Simulation summary

AgHg2Ga (R3m) by SOGGA → density of states within about 0.2 eV of the Fermi energy 0.285 states/eV per atom, Fermi-surface average of v_F 9.359 10⁵ m/s
CaZnCuGe₂ (calcium zinc copper germanide) (I-4m2, #119) by DFT (PBEsol) → density of states within about 0.2 eV of the Fermi energy 0.195 states/eV per atom, Voigt–Reuss–Hill shear modulus 46.26 GPa, polycrystalline Young's modulus (Hill) 116.0 GPa, elastic modulus C11 151.7 GPa, elastic modulus C12 29.51 GPa, elastic modulus C13 46.48 GPa